Calculations on a Zn atom (bonded to 4 O; 3.46 Å from the defect) at an O vacancy holding one H (charge +1; as H on metal; the missing O was bonded to 2 In and 1 Zn; nearest metals In at 1.9 Å, In at 2.0 Å, In at 3.2 Å, Zn at 3.4 Å and In at 3.4 Å) in a-InGaZnO4 at a low density of 5.53 g/cm³ with HSE06 on r²SCAN geometries (remark: such values missed their lab check; a learned potential made the glass; includes a lasting rearrangement of the glass) yield a ⁶⁷Zn quadrupole coupling constant (C_Q) of -33.4 MHz.